V_O with 2 added F near the m-HfO$_{2}$(001)/a-SiO$_{2}$ interface, 2.5 Å from interface 1, on the monoclinic HfO$_{2}$ side by DFT-r2SCAN (remark: one site in one model; not checked against measurements) → binding energy (positive if bound) relative to 2 separate atoms of interstitial F 3.4 Å into the monoclinic HfO2 (Fermi level at the VBM of monoclinic HfO2) 5.53 eV, binding energy (positive if bound) relative to 2 separate atoms of interstitial F 3.4 Å into the monoclinic HfO2 (Fermi level at mid-gap of monoclinic HfO2) 5.17 eV, binding energy (positive if bound) relative to 2 separate atoms of interstitial F 3.4 Å into the monoclinic HfO2 (Fermi level at the CBM of monoclinic HfO2) 1.23 eV